Within B3LYP-D4/C-PCM with 12 explicit outer waters, the aqueous species Cu(NH3)(OH)(H2O)3⁺ (square pyramidal, doublet) (remark: a structure keeps a stray imaginary mode) is found to have a mean bond length from Cu to ammonia of 2.021 Å, a mean bond length from Cu to hydroxide of 1.934 Å, a mean bond length from Cu to water of 2.169 Å, a number of hydrogen bonds donated to the outer waters of 8 and a number of hydrogen bonds accepted from the outer waters of 3.